Calculated properties

* gas-phase reaction W(CH3)6 → W(CH2)(CH3)4 + CH4: ωB97M-V//PBE0-D3(BJ) (remark: this method missed its lab check on main-group barriers) activation enthalpy at 298 K (one step) 142.5 kJ mol⁻¹
* the gas-phase reaction Ge(NHMe)4 → GeH(NHMe)3 + HN=CH2: ωB97M(2)//PBE0-D3(BJ) (remark: not checked against measurements) enthalpy of activation at 298 K (one step) 310.9 kJ mol⁻¹
* reaction of MoO2Cl2 with SiH4 to form MoO2(SiH3)Cl and HCl in the gas phase: ωB97M-V//ωB97X-D3(BJ) (remark: not checked against measurements) H(TS) − H(separated reactants) at 298 K on the singlet (S = 0) surface 166.3 kJ mol⁻¹
* gas-phase reaction AlH(CH3)2 → Al(CH3) + CH4: rev-vdW-DF2//PBE0-D3(BJ) (remark: the same calculation in ωB97M-V missed its lab check on main-group barriers) activation enthalpy at 298 K (one step) 268.0 kJ mol⁻¹
* gas-phase reaction MoO2Br2 + cyclo[OSiH2OSiH2OSiH2OSiH2] → MoO2(OSiH2OSiH2OSiH2OSiH2Br)Br, second reactant: a molecular model of a siloxane ring of four Si; surface modeled: silica: PBE0-D3(BJ)//ωB97X-D3(BJ) (remark: not checked against measurements) H(TS) − H(separated reactants) at 298 K on the singlet (S = 0) surface 82.9 kJ mol⁻¹
* gas-phase reaction MoCpEt(CO)3 + NH3 → MoEt(NH2)(CO)3 + CpH: PBE0-D3(BJ) (remark: not checked against measurements; the saddle lies below the separated products; the barrier from the reactants' complex may be much higher) single-step enthalpy of the transition state relative to separated reactants at 298 K 174.3 kJ mol⁻¹, activation entropy at 298 K and 1 bar for a single step, relative to separated reactants -149 J/(mol K)
* gas-phase reaction Be(OEt)2 → BeH(OEt) + MeCHO: PBE0-D3(BJ) (remark: not checked against measurements; the saddle lies below the separated products) enthalpy of activation at 298 K (one step) 183.6 kJ mol⁻¹, single-step entropy of the transition state relative to the reactants at 298 K and 1 bar -8 J/(mol K)
* gas-phase reaction Al(CH3CH(CH2)CH3)2I → AlH(CH3CH(CH2)CH3)I + CH3C(CH2)CH3: CCSD(T)//PBE0-D3(BJ) (remark: the same calculation in ωB97M-V missed its lab check on main-group barriers) activation enthalpy at 298 K (one step) 112.0 kJ mol⁻¹
* gas-phase reaction InH3 + H2S → InH2(SH) + H2: PBE0-D3(BJ) (remark: not checked against measurements; the barrier from the reactants' complex may be much higher) single-step enthalpy of the transition state relative to separated reactants at 298 K 15.6 kJ mol⁻¹, activation entropy at 298 K and 1 bar for a single step, relative to separated reactants -127 J/(mol K)
* gas-phase reaction Ru(tmm)(CO)2 + Si(NH2)(OSiH3)3 → RuH(NHSi(OSiH3)3)(tmm)(CO)2, second reactant: a molecular model of an amino group on oxide; surface modeled: silicon oxynitride; tmm: trimethylenemethane: ωB97M-V//ωB97X-D3(BJ) (remark: not checked against measurements) activation enthalpy at 298 K relative to the separated reactants on the triplet surface 210.9 kJ mol⁻¹
* gas-phase protolysis Ni(tmeda)Cl2 + HI → Ni(tmeda)ClI + HCl, tmeda: tetramethylethylenediamine: r2SCAN-D4//ωB97X-D3(BJ) (remark: the same calculation in ωB97M-V missed its lab check on activation energies; the saddle lies below the separated products) activation enthalpy at 298 K relative to the separated reactants on the triplet surface -24.7 kJ mol⁻¹
* gas-phase protolysis Pt(MeCp)(CH3)3 + N2H4 → Pt(NH2NH)(CH3)3 + MeCpH, MeCpH: 1-methylcyclopentadiene: ωB97M-V//ωB97X-D3(BJ) (remark: this method missed its lab check on activation energies; the saddle lies below the separated products) H(TS) − H(separated reactants) at 298 K on the singlet (S = 0) surface 109.5 kJ mol⁻¹
* the gas-phase silylation Mo(CH2CHCH2)Cp(CO)2 + SiH4 → Mo(SiH3)Cp(CO)2 + CH3CHCH2: r2SCAN-D4//ωB97X-D3(BJ) (remark: not checked against measurements; part of the path wasn't followed, so the barrier may be higher) H(TS) − H(separated reactants) at 298 K on the singlet (S = 0) surface 106.7 kJ mol⁻¹
* gas-phase reaction Mo(CO)5 + SiF(OH)(OSiH3)2 → MoH(OSiF(OSiH3)2)(CO)5, second reactant: a molecular model of a silanol beside a fluoride; surface modeled: silica: PW6B95-D3(BJ)//ωB97X-D3(BJ) (remark: not checked against measurements) H(TS) − H(separated reactants) at 298 K on the singlet (S = 0) surface 70.2 kJ mol⁻¹
* gas-phase abstraction Ru(dmbd)(CO)3 + OH → Ru(CH3C(CH2)C(CH2)CH2)(CO)3 + H2O, dmbd: 2,3-dimethylbutadiene: r2SCAN-D4//ωB97X-D3(BJ) (remark: the same calculation in ωB97M-V missed its lab check on activation energies) Δ‡H at 298 K (doublet PES, referenced to separated reactants) -31.8 kJ mol⁻¹
* gas-phase reaction Hf(iBu)Cl3 → HfHCl3 + Me2C=CH2: r2SCAN-D4//PBE0-D3(BJ) (remark: not checked against measurements; the saddle lies below the separated products) enthalpy of activation at 298 K (one step) 99.2 kJ mol⁻¹
* gas-phase reaction Co(EtCp)2 → Co(EtCp)(CH3) + cyclo[C(CH2)CHCHCHCH]: PBE0-D3(BJ) (remark: the same calculation in ωB97M-V missed its lab check on main-group barriers; the saddle lies below the separated products; a ground state's spin is unsure; a bond opens before this saddle, over an unknown barrier; the products need a change of spin) activation enthalpy at 298 K (one step) 252.0 kJ mol⁻¹, entropy change on activation at 298 K and 1 bar, one step 9 J/(mol K)
* gas-phase reaction Si(NMe2)3(NiPr2) → Si(NHiPr)(NMe2)3 + propene: CCSD(T)//PBE0-D3(BJ) (remark: not checked against measurements) enthalpy of activation at 298 K (one step) 291.2 kJ mol⁻¹
* the gas-phase reaction cyclo[C(CH3)CH2CH2CH2CH2CH] → cyclo[C(CH3)CHCH2CH2CHCH] + H2: ωB97M(2)//PBE0-D3(BJ) (remark: the same calculation in ωB97M-V missed its lab check on main-group barriers) activation enthalpy at 298 K (one step) 266.8 kJ mol⁻¹
* gas-phase proton-transfer reaction Co(CH2CHCH2)(CO)3 + HCl → CoCl(CO)3 + CH3CHCH2: ωB97M-V//ωB97X-D3(BJ) (remark: this method missed its lab check on activation energies) activation enthalpy at 298 K relative to the separated reactants on the triplet surface 67.4 kJ mol⁻¹
* the gas-phase oxidative addition CuI + NH3 → CuH(NH2)I: CCSD(T)//ωB97X-D3(BJ) (remark: the same calculation in ωB97M-V missed its lab check on activation energies; a large T1 diagnostic; its basis overbinds saddles with such heavy atoms, so the barrier is probably too low) activation enthalpy at 298 K relative to the separated reactants on the triplet surface 281.8 kJ mol⁻¹
* gas-phase reaction Al(N(CH3)2)2(EtCp) → AlH(N(CH3)2)(EtCp) + CH3NCH2: r2SCAN+rVV10//PBE0-D3(BJ) (remark: the same calculation in ωB97M-V missed its lab check on main-group barriers) activation enthalpy at 298 K (one step) 162.3 kJ mol⁻¹
* gas-phase reaction AlMe2(nPr) → AlHMe2 + propene: ωB97M-V//PBE0-D3(BJ) (remark: this method missed its lab check) enthalpy of activation at 298 K (one step) 116.6 kJ mol⁻¹, Δ‡G (one step, 298 K, 1 bar) 124 kJ mol⁻¹, Δ‡G (one step, 500 K, 1 bar) 127 kJ mol⁻¹, Δ‡G (one step, 700 K, 1 bar) 129 kJ mol⁻¹
* the gas-phase reaction WCl5 + cyclo[OSiH2OSiH2] → W(OSiH2OSiH2Cl)Cl4, second reactant: a molecular model of a siloxane ring of two Si; surface modeled: silica: PBE0-D3(BJ)//ωB97X-D3(BJ) (remark: not checked against measurements; strong spin-orbit coupling is left out) Δ‡H at 298 K (doublet PES, referenced to separated reactants) -56.9 kJ mol⁻¹